## disodium tungstate (Na2WO4) in P-1, #2
r2SCAN meta-GGA results
formation energy from the elements: -2.31 eV atom⁻¹
experiment: Na2WO4 (Fd-3m): formation enthalpy -370.2 kcal/mol (298 K)

## CaMg3CdTe5 in P2_1, #4
r2SCAN+rVV10 results
formation energy from the elements: -1.03 eV atom⁻¹

## CuCrMo2O8 in P-1, (1-11) surface, on: cation
r2SCAN+U results
E_ads(H2O) on a metal or metalloid ion: -1.62 eV
E_ads(NH3) on a metal or metalloid ion: -1.88 eV
adsorption energy difference (H2O minus NH3) at a metal or metalloid cation site: 0.26 eV

## ScCo4Si2 in P4_2/mnm, #136
r2SCAN meta-GGA results
largest local moment: 1.52 Bohr magnetons
spontaneous magnetization: 0.74 T
magnitude of the spin polarization at the Fermi level: 28 %
energy advantage of parallel spin alignment over the best alternative arrangement: 5 meV per magnetic atom

## LiSrAs in P6_3/mmc, #194
r2SCAN+rVV10 results
modulus of elasticity in shear: 38 GPa
modulus of elasticity: 88 GPa

## Hf3Ta2Ge2As2 in Pnma, #62
r2SCAN meta-GGA results
formation energy from the elements: -0.65 eV atom⁻¹

## BaSnS2 in P2_1/c, #14, (010) slab
r2SCAN meta-GGA results
VBM depth below vacuum: 4.04 eV

## BiGeSbO6 in P312, #149
HSE06 hybrid DFT results
theoretical minimum direct band gap: 4.24 eV
theoretical SOC-corrected band gap: 3.21 eV
crystallographic density Dx: 7.26 g/cm3
energy above the lowest-energy combination of other phases: -8 meV/atom

## Co2Ta5O14 in P4_2/mnm, #136
r2SCAN meta-GGA results
atomic volume: 11.5 Å³/atom

## PbGaF7 in P3_121, #152
HSE06 hybrid DFT results
theoretical minimum direct band gap: 4.89 eV

## AgBe6Au11O24 in C2/m, #12
r2SCAN+rVV10 results
atomic volume: 12.0 Å³/atom

## Ho3CuSiSe7 in P6_3, #173
the study of doping limits (r2SCAN, against HSE06's band edges) results
lowest Fermi level attainable by p-type doping, referenced to the VBM: 0.34 eV
EC − EF at the n-type doping limit: 0.95 eV
minimum of the electron and hole doping limits: 0.34 eV